Simulation summary

crystal	symmetry	method	result	expt.
AlSb	P4<sub>2</sub>/mnm, tetragonal	r2SCAN+rVV10	E<sub>form</sub> -0.15 eV/atom	AlSb (cubic, F-43m): formation enthalpy = -50.2 kJ/mol (298 K)
Cu3Sc4O8	R-3m	r²SCAN	density 4.07 g/cc; energy above the lowest-energy combination of other phases 132 meV per atom; cohesive energy 6.01 eV/atom; DOS at E<sub>F</sub> 0.20 per eV per atom	-
SrMgGe	Pnma, orthorhombic	r2SCANh	calculated smallest valence-to-conduction band separation at the same k-point 0.64 eV; calculated E<sub>gap</sub> with SO coupling 0.58 eV; density 3.98 g/cc; energy above the lowest-energy combination of other phases 12 meV per atom	-
UO<sub>2</sub>(SO<sub>4</sub>)	C2/m, monoclinic	HSE06	calculated smallest valence-to-conduction band separation at the same k-point 4.12 eV	-